Compound & Case & Functional & Remark & Result \\
\hline
hydrogenated amorphous Si network (H12Si108) in which 10% of the atoms are H & one Kr atom, at one cell's bottleneck, in a ring of 11 Si atoms, centred 1.74 Å from the nearest atom of the undisturbed glass, closest contact Kr to H 2.46 Å & r2SCAN+rVV10 & not checked against measurements; a learned potential made the glass; bonds of the glass change & barrier to permeation (highest point of the easiest path through the glass, relative to the free gas) 4.90 eV; barrier to diffusion (highest point of the easiest path through the glass, relative to the lowest site) 5.14 eV; zero-point correction to the barrier to permeation 0.02 eV \\
amorphous phase of Na2Si2O5 & one N2 molecule, at one cell's bottleneck, in a ring of 2 Na, 3 Si and 5 O atoms, centred 1.27 Å from the nearest atom of the undisturbed glass, closest contact N to Na 2.46 Å & PBE0-D3(BJ) on r2SCAN+rVV10 geometries & not checked against measurements; a learned potential made the glass; bonds of the glass change; a lower path may be missing & barrier to permeation (highest point of the easiest path through the glass, relative to the free gas) 1.59 eV; barrier to diffusion (highest point of the easiest path through the glass, relative to the lowest site) 1.27 eV \\
amorphous phase of Y2O3 & one H2 molecule, at one cell's bottleneck, in a ring of 3 Y and 3 O atoms, centred 1.81 Å from the nearest atom of the undisturbed glass, closest contact H to Y 2.10 Å & r2SCAN on r2SCAN+rVV10 geometries & not checked against measurements; a learned potential made the glass; for the intact gas, which may also react with the glass & barrier to permeation (highest point of the easiest path through the glass, relative to the free gas) 1.66 eV; barrier to diffusion (highest point of the easiest path through the glass, relative to the lowest site) 1.47 eV \\
amorphous La2Si2O7 & one Kr atom, at one cell's bottleneck, in a ring of 5 La and 5 O atoms, centred 1.63 Å from the nearest atom of the undisturbed glass, closest contact Kr to O 2.67 Å & PBE0-D3(BJ) on r2SCAN+rVV10 geometries & not checked against measurements; a learned potential made the glass; bonds of the glass change; a lower path may be missing; the top is approximate, as no saddle converged & barrier to permeation (highest point of the easiest path through the glass, relative to the free gas) 3.46 eV; barrier to diffusion (highest point of the easiest path through the glass, relative to the lowest site) 3.45 eV \\
amorphous GeSe2 & one H2 molecule & rev-vdW-DF2 on r2SCAN+rVV10 geometries & not checked against measurements; a learned potential made the glass & barrier to permeation (highest point of the easiest path through the glass, relative to the free gas, median over 5 cells) 0.32 eV; barrier to diffusion (highest point of the easiest path through the glass, relative to the lowest site, median over 5 cells) 0.47 eV \\
amorphous phase of Al3O3N & one N2 molecule, at one cell's bottleneck, in a ring of 5 Al, 1 N and 4 O atoms, centred 0.92 Å from the nearest atom of the undisturbed glass, closest contact N to O 2.19 Å & rev-vdW-DF2 on r2SCAN+rVV10 geometries & not checked against measurements; a learned potential made the glass; bonds of the glass change; for the intact gas, which may also react with the glass; the gas is partly an ion, which semilocal DFT favours; one of the path's saddles is unconfirmed, so the barrier may be too low & barrier to permeation (highest point of the easiest path through the glass, relative to the free gas) 4.05 eV; barrier to diffusion (highest point of the easiest path through the glass, relative to the lowest site) 2.34 eV \\
amorphous phase of GeO2 & one Ar atom, at one cell's bottleneck, in a ring of 7 Ge and 7 O atoms, centred 2.36 Å from the nearest atom of the undisturbed glass, closest contact Ar to O 2.77 Å & PBE0-D3(BJ) on r2SCAN+rVV10 geometries & not checked against measurements; a learned potential made the glass & barrier to permeation (highest point of the easiest path through the glass, relative to the free gas) 0.68 eV; barrier to diffusion (highest point of the easiest path through the glass, relative to the lowest site) 0.89 eV \\
amorphous phase of ZrSiO4 & one triplet O2 molecule, at one cell's bottleneck, in a ring of 5 Zr, 4 Si and 9 O atoms, centred 2.01 Å from the nearest atom of the undisturbed glass, closest contact O to O 2.44 Å & r2SCAN on r2SCAN+rVV10 geometries & not checked against measurements; a learned potential made the glass; bonds of the glass change; the search can miss sites where the gas takes an electron or reacts & barrier to permeation (highest point of the easiest path through the glass, relative to the free gas) 1.31 eV; barrier to diffusion (highest point of the easiest path through the glass, relative to the lowest site) 0.99 eV \\
borosilicate glass with four B to 15 Si (modelled as Si30B8O72) & one H2O molecule, at one cell's bottleneck, in a ring of 8 Si, 2 B and 10 O atoms, centred 2.24 Å from the nearest atom of the undisturbed glass, closest contact H to O 2.07 Å & rev-vdW-DF2 on r2SCAN+rVV10 geometries & not checked against measurements; the glass is a bond-switching model & barrier to permeation (highest point of the easiest path through the glass, relative to the free gas) -0.05 eV; barrier to diffusion (highest point of the easiest path through the glass, relative to the lowest site) 0.43 eV \\
amorphous phase of Al2O3 & one triplet O2 molecule, at one cell's bottleneck, centred 1.2 Å from the nearest atom of the undisturbed glass, closest contact O to Al 2.02 Å & r2SCAN+rVV10 & not checked against measurements; a learned potential made the glass; bonds of the glass change; the search can miss sites where the gas takes an electron or reacts; for the intact gas, which may also react with the glass; what the saddle joins is unconfirmed; the barrier is only a lower bound for its path; the gas is partly an ion, which semilocal DFT favours; some of the gas's spin passes to the glass; a lower path may be missing & barrier to permeation (highest point of the easiest path through the glass, relative to the free gas) 4.39 eV; barrier to diffusion (highest point of the easiest path through the glass, relative to the lowest site) 3.37 eV; zero-point correction to the barrier to permeation 0.05 eV \\
amorphous phase of MgSiO3 & one triplet O2 molecule, at one cell's bottleneck, in a ring of 3 Mg, 2 Si and 5 O atoms, centred 1.54 Å from the nearest atom of the undisturbed glass, closest contact O to Mg 1.97 Å & r2SCAN+rVV10 & not checked against measurements; a learned potential made the glass; bonds of the glass change; the search can miss sites where the gas takes an electron or reacts; the gas is partly an ion, which semilocal DFT favours; a lower path may be missing & barrier to permeation (highest point of the easiest path through the glass, relative to the free gas) 2.97 eV; barrier to diffusion (highest point of the easiest path through the glass, relative to the lowest site) 2.98 eV; zero-point correction to the barrier to permeation 0.07 eV \\
amorphous phase of GeS2 & one CO molecule, at one cell's bottleneck, centred 2.85 Å from the nearest atom of the undisturbed glass, closest contact C to S 3.21 Å & PBE0-D3(BJ) on r2SCAN+rVV10 geometries & not checked against measurements; a learned potential made the glass; the barrier is only a lower bound for its path & barrier to permeation (highest point of the easiest path through the glass, relative to the free gas) 0.65 eV; barrier to diffusion (highest point of the easiest path through the glass, relative to the lowest site) 0.96 eV \\
amorphous phase of Ta3N5 & one He atom, at one cell's bottleneck, in a ring of 5 Ta and 5 N atoms, centred 1.65 Å from the nearest atom of the undisturbed glass, closest contact He to Ta 2.02 Å & r2SCAN+rVV10 & not checked against measurements; a learned potential made the glass; bonds of the glass change & barrier to permeation (highest point of the easiest path through the glass, relative to the free gas) 1.77 eV; barrier to diffusion (highest point of the easiest path through the glass, relative to the lowest site) 1.65 eV; zero-point correction to the barrier to permeation 0.09 eV \\
amorphous SiOₓ with x = 1.75 (modelled as Si40O70) & one N2 molecule, at one cell's bottleneck, in a ring of 8 Si and 8 O atoms, centred 2.34 Å from the nearest atom of the undisturbed glass, closest contact N to O 2.64 Å & r2SCAN+rVV10 & not checked against measurements; the glass is a bond-switching model & barrier to permeation (highest point of the easiest path through the glass, relative to the free gas) 0.28 eV; barrier to diffusion (highest point of the easiest path through the glass, relative to the lowest site) 0.59 eV; zero-point correction to the barrier to permeation 0.04 eV \\
amorphous phase of LaAlO3 & one N2 molecule, at one cell's bottleneck, centred 1.44 Å from the nearest atom of the undisturbed glass, closest contact N to O 2.56 Å & rev-vdW-DF2 on r2SCAN+rVV10 geometries & not checked against measurements; a learned potential made the glass; bonds of the glass change; what the saddle joins is unconfirmed; the barrier is only a lower bound for its path; a lower path may be missing; the top is approximate, as no saddle converged & barrier to permeation (highest point of the easiest path through the glass, relative to the free gas) 2.67 eV \\
amorphous phase of Sc2O3 & one Kr atom, at one cell's bottleneck, in a ring of 5 Sc and 5 O atoms, centred 0.7 Å from the nearest atom of the undisturbed glass, closest contact Kr to Sc 2.52 Å & r2SCAN+rVV10 & not checked against measurements; a learned potential made the glass; bonds of the glass change; counted from a lower form of the glass; one of the path's saddles is unconfirmed, so the barrier may be too low; a lower path may be missing & barrier to permeation (highest point of the easiest path through the glass, relative to the free gas) 6.49 eV; barrier to diffusion (highest point of the easiest path through the glass, relative to the lowest site) 4.26 eV; zero-point correction to the barrier to permeation 0.03 eV \\
amorphous phase of SnO2 & one Ne atom & r2SCAN+rVV10 & not checked against measurements; a learned potential made the glass & barrier to permeation (highest point of the easiest path through the glass, relative to the free gas, median over 5 cells) 2.70 eV; barrier to permeation with zero-point energy (highest point of the easiest path through the glass, relative to the free gas, median over 5 cells) 2.76 eV; barrier to diffusion (highest point of the easiest path through the glass, relative to the lowest site, median over 5 cells) 2.23 eV; barrier to diffusion with zero-point energy (highest point of the easiest path through the glass, relative to the lowest site, median over 5 cells) 2.24 eV \\
amorphous organosilicate dielectric (SiCOH) containing one -CH3 group per silicon atom (simulated as Si22C22O33H66) & one NO molecule, at one cell's bottleneck, centred 1.91 Å from the nearest atom of the undisturbed glass, closest contact O to H 2.50 Å & r2SCAN+rVV10 & not checked against measurements; the glass is a bond-switching model; the search can miss sites where the gas takes an electron or reacts; the top is approximate, as no saddle converged & barrier to permeation (highest point of the easiest path through the glass, relative to the free gas) -0.02 eV; barrier to diffusion (highest point of the easiest path through the glass, relative to the lowest site) 0.25 eV; zero-point correction to the barrier to permeation 0.03 eV \\
amorphous SiCN:H dielectric whose H atomic fraction is 21% (represented by Si46N32C26H28) & one NH3 molecule, at one cell's bottleneck, in a ring of 7 Si, 2 C and 5 N atoms, centred 1.33 Å from the nearest atom of the undisturbed glass, closest contact H to H 1.70 Å & r2SCAN on r2SCAN+rVV10 geometries & not checked against measurements; the glass is a bond-switching model; bonds of the glass change; for the intact gas, which may also react with the glass; counted from a lower form of the glass; a lower path may be missing & barrier to permeation (highest point of the easiest path through the glass, relative to the free gas) 2.89 eV; barrier to diffusion (highest point of the easiest path through the glass, relative to the lowest site) 3.50 eV \\
amorphous Al2SiO5 & one H2O molecule, at one cell's bottleneck, in a ring of 5 Al, 3 Si and 8 O atoms, centred 1.45 Å from the nearest atom of the undisturbed glass, closest contact H to O 1.65 Å & PBE0-D3(BJ) on r2SCAN+rVV10 geometries & not checked against measurements; a learned potential made the glass; bonds of the glass change; for the intact gas, which may also react with the glass; one of the path's saddles is unconfirmed, so the barrier may be too low; a lower path may be missing & barrier to permeation (highest point of the easiest path through the glass, relative to the free gas) 0.89 eV; barrier to diffusion (highest point of the easiest path through the glass, relative to the lowest site) 2.03 eV \\
amorphous phase of InGaZnO4 & one Ne atom, at one cell's bottleneck, in a ring of 2 Ga, 1 In, 2 Zn and 5 O atoms, centred 0.91 Å from the nearest atom of the undisturbed glass, closest contact Ne to Zn 2.15 Å & rev-vdW-DF2 on r2SCAN+rVV10 geometries & not checked against measurements; a learned potential made the glass; bonds of the glass change; the top is approximate, as no saddle converged & barrier to permeation (highest point of the easiest path through the glass, relative to the free gas) 2.56 eV; barrier to diffusion (highest point of the easiest path through the glass, relative to the lowest site) 1.86 eV \\
amorphous TiSi2O6 & one CH4 molecule, at one cell's bottleneck, in a ring of 1 Ti, 5 Si and 6 O atoms, centred 1.81 Å from the nearest atom of the undisturbed glass, closest contact H to O 2.07 Å & rev-vdW-DF2 on r2SCAN+rVV10 geometries & not checked against measurements; a learned potential made the glass & barrier to permeation (highest point of the easiest path through the glass, relative to the free gas) 1.92 eV; barrier to diffusion (highest point of the easiest path through the glass, relative to the lowest site) 2.19 eV \\